a-Si3N4 with 4.3 NH2/nm² and 4.3 NH/nm², etch step (*N)2(*NH)Si(OH) + H2O(g) → (*N)(*NH)Si(OH)2 + *NH (H2O breaking the Si-N back bond (to *N), with a neighbouring group of the surface as the proton's relay), at the Si that starts bonded to O at 1.64, N at 1.71, N at 1.79 and N at 1.86 Å, whose 1.86 Å bond breaks, 1.16 nm² cell; r2SCAN+rVV10 (remark: this method missed its lab check on barriers; a higher saddle may lie on the way; a lower path may exist; its edge-sharing tetrahedra may be unusually reactive; one patch of a glass that a learned potential made; one site of one small amorphous model; the surface is metastable, as it has a lower form); activation barrier (from the adsorbed state) 1.63 eV; transition-state energy (relative to the separated reactants) 0.92 eV; reverse barrier 2.86 eV
OH-terminated SiO2(101) (α-cristobalite, single silanols, 4.9 OH nm⁻²), etch step (*O)SnF3 + HF(g) → *OH + SnF4(g) (HF breaking the last Sn-O back bond; once the site has reacted with 2 HF; Sn in place of the reacting Si atom; the site also has a dative bond to *OH), 1.63 nm² cell; HSE06-D3(BJ)//r2SCAN+rVV10 (remark: r2SCAN+rVV10 missed its lab check on barriers); activation barrier (from the adsorbed state) 0.98 eV; transition-state energy (relative to the separated reactants) 0.34 eV; reverse barrier (from the adsorbed products) 0.35 eV; overall barrier (largest rise from any state to a later one, desorption included) 1.68 eV